orthorhombic Y3Zn4Si4(011) in Immm, no. 71 by DFT-r2SCAN => γ_surf 0.99 J m-2
hexagonal K6MgO4(11-20) in P63mc, no. 186 by DFT-r2SCAN => γ_surf 0.35 J m-2